First-principles data

## MgVO3 in Cmcm
PET-OMat corrected by r2SCAN results
difference between the highest and lowest linear thermal expansion coefficients along the crystallographic axes over 300–1200 K, from molecular dynamics with a DFT-corrected machine-learning potential: 8.1 ×10⁻⁶ K⁻¹
absolute value of the average linear CTE (300–1200 K): 5.6 ×10⁻⁶ K⁻¹